Computed values

rhombohedral Bi2Te3 (#166), interstitial argon atom
functional: HSE06
d_min(Ar–Te), q = +2: 3.06 Å
d_min(Ar–Te), q = 0: 3.17 Å